First-principles data

compound; symmetry; case; theory; remark; result; experiment
Hf5AlSiC3; R3m; +1% (0001) biaxial strain; PBEsol; -; volume 15.3 Å³ per atom; -
fluorite-type CoSi2; -; -; PET-MAD-S 1.6 (machine-learned potential); -; bulk modulus 165 GPa; CoSi2 (Fm-3m): bulk modulus 158 GPa (298 K, 660 A film on Si(100), from fitted C11 and C12, Brillouin scattering)
Ga2Al2P3As; Cm; -; PBE; -; electron effective mass 0.14 electron masses; -
Mn2PtNi; Pmmm; +1% biaxial strain in the (001) plane; LDA; doubtful; volume 11.6 Å³ per atom; -
Ga4TeSe3; P-3m1; [11-20]–[0001] shear strain: +2.25%; r²SCAN+D3(BJ); -; "energy relative to the unstrained cell 0.381 meV/atom; shear stress 0.194 GPa"; -
CrHfCN; Cm; -; revTPSS; -; largest spin moment on one atom 2.188 μB; -
wurtzite GaAs; P63mc; -; GFN1-xTB (tight binding); -; bulk modulus 53 GPa; GaAs (cubic, F-43m): bulk modulus 75 GPa
ZrSnTe4; -; sheet; PBE; -; work function 5.25 eV; -
Fe3NiP4; Pm; uniaxially strained by -1.5% along [100]; PBEsol; -; "lattice constant a 4.913 Å; lattice constant b 3.227 Å; lattice constant c 5.589 Å; density 6.561 g/cm³; mean distance to the nearest neighbour 2.191 Å; shortest distance from Ni to its first shell of neighbours 2.206 Å"; -
SnSi9; I-4m2; uniaxially strained by -1% along [001]; PBEsol; -; lowest optical phonon at the zone centre (negative if imaginary) 66.71 cm⁻¹; -
LaPb2TaO6; P4/mmm; at 12 GPa; MACE-MPA-0 (machine-learned potential); -; volume 15.0 Å³ per atom; -
Ga2AlP3; Cm; -; RPBE; doubtful: it includes the strain energy of another functional's geometry; energy relative to the Cmc21 order with 44% unlike pairs -0.092 meV/atom; -
CuCdZn2O4; Pm; -; PBEsol; -; formation energy -1.06 eV per atom; -
SnGeSeTe; Pmm2; +0.75% (001) biaxial strain; HSE06; doubtful: the step to a band edge, which was taken from another method's bands, may not hold here; theoretical band gap 0.00 eV; -
Ba3MgP2O; P4/mmm; -; PBEsol+U; -; volume 31.3 Å³ per atom; -
fluorite-type AuGa2; -; -; SevenNet-0 (machine-learned potential); -; "shear modulus (Hill average) 9.41 GPa; Young's modulus (Hill average) 26.88 GPa; elastic constant C11 69.60 GPa; elastic constant C12 59.92 GPa; elastic constant C44 14.65 GPa; Poisson's ratio (Hill average) 0.429"; -